{"compound": "gas-phase ligand exchange Rh(Me-amd)(CO)2 + AlCl3 → RhCl(CO)2 + Al(Me-amd)Cl2", "system": "Me-amd: N,N'-dimethylacetamidinate", "method": "transition-state theory with Eckart tunneling on ωB97M-V//ωB97X-D3(BJ)", "remark": "not checked against measurements; in ωB97M-V at 300 °C it's limited by collisions, so only an upper bound; overstated, as the saddle lies below the reactants; the pair may be trapped as a complex", "log₁₀ of the rate coefficient in cm³ molecule⁻¹ s⁻¹ at 100 °C in the high-pressure limit": -9.6, "log₁₀ of the rate coefficient in cm³ molecule⁻¹ s⁻¹ at 200 °C in the high-pressure limit": -9.6, "log₁₀ of the rate coefficient in cm³ molecule⁻¹ s⁻¹ at 300 °C in the high-pressure limit": -9.5, "log₁₀ of the rate coefficient in cm³ molecule⁻¹ s⁻¹ at 400 °C in the high-pressure limit": -9.5}
{"compound": "Ru(CH2CHCH2)2 + NH3 → RuH(CH2CHCH2)2(NH2) (gas phase, oxidative addition)", "method": "transition-state theory with Eckart tunneling on PBE0-D3(BJ)//ωB97X-D3(BJ)", "remark": "the same calculation in ωB97M-V missed its lab check on rates; may be far slower at low pressure", "log₁₀ of the rate coefficient in cm³ molecule⁻¹ s⁻¹ at 100 °C in the high-pressure limit": -16.0, "log₁₀ of the rate coefficient in cm³ molecule⁻¹ s⁻¹ at 200 °C in the high-pressure limit": -15.6, "log₁₀ of the rate coefficient in cm³ molecule⁻¹ s⁻¹ at 300 °C in the high-pressure limit": -15.3, "log₁₀ of the rate coefficient in cm³ molecule⁻¹ s⁻¹ at 400 °C in the high-pressure limit": -15.0}